Calculated properties

LiRhAl2 in Fm-3m by DFT (PBEsol) => mean density of states in a window of roughly ±0.2 eV centred on E$_F$ 0.369 states/eV per atom, average band velocity magnitude at E$_F$ 8.198 10⁵ m/s